{"formula": "YAl2Ge2", "sg": "P-3m1", "case": "(10-12) facet", "xc": "r²SCAN", "adsorption energy of intact CH4 (r²SCAN) [eV]": -0.22}
{"formula": "Sr3Zn4Ge4", "sg": "Immm", "case": "(010) facet", "xc": "r²SCAN", "surface energy [J/m2]": 0.9}
{"formula": "BaMn2O3", "sg": "Immm", "xc": "r²SCAN", "bulk modulus B [GPa]": 115}
{"formula": "Zr2PbN", "sg": "P63/mmc", "xc": "HSE", "computed bandgap [eV]": 0.0}
{"formula": "Ta5W2", "sg": "R-3m", "case": "(10-17) facet", "xc": "r²SCAN", "workfunction [eV]": 4.8}
{"formula": "LaMn2PN", "sg": "Cmcm", "case": "(132) facet", "xc": "r²SCAN", "workfunction [eV]": 3.0}
{"formula": "C6H7NBrCl", "sg": "Pca21", "xc": "r2SCAN+rVV10", "shear modulus [GPa]": 6, "Young's modulus E [GPa]": 15}
{"formula": "PrSF", "sg": "P4/nmm", "xc": "r2SCAN+rVV10", "ΔHf [eV per atom]": -3.4}